Computed values

| Crystal | System | Theory | Remark | Core-level Hf 4f7/2 binding energy (from the vacuum level of the adsorbate-free surface, calibrated to one measured line) [eV] |
|---|---|---|---|---|
| (-111)-oriented monoclinic HfO2 after surface hydroxylation (2.3 × 10¹⁴ terminal and 2.3 × 10¹⁴ bridging OH groups/cm²) | Hf atom (in C3H8HfN; bonded to N, and to 3 O of the surface) of the adsorbed product of the step O-H* + (O)2Hf(NEtMe)2* → (O)3Hf(NEtMe)* + HNEtMe (earlier: Hf(NEtMe)4 binds at O-H and loses NEtMe as HNEtMe, then the grafted group loses NEtMe as HNEtMe to another O-H), coverage 0.76 × 10¹⁴ cm⁻² | r2SCAN ΔSCF on r2SCAN+rVV10 geometries | its lab check passed, but had no case like this; its calibration, in a metal, may not carry over; the product may have lower forms; less sure for a transition metal in a compound | 20.86 |
| OH-terminated α-cristobalite SiO2(101) bearing 4.9 single Si–OH groups per square nanometer | Hf atom (in C12H15Hf; bonded to H and 10 C, and to O of the surface) of the adsorbed product of the step O-Hf(MeCp)2(OMe)* → O-HfH(MeCp)2* + H2C=O (earlier: Hf(MeCp)2Me(OMe) binds at O-H and loses Me as CH4), coverage 0.61 × 10¹⁴ cm⁻² | PBEsol ΔSCF on r2SCAN+rVV10 geometries | its lab check passed, but had no case like this; its calibration, in a metal, may not carry over; the product may have lower forms; less sure for a transition metal in a compound | 21.28 |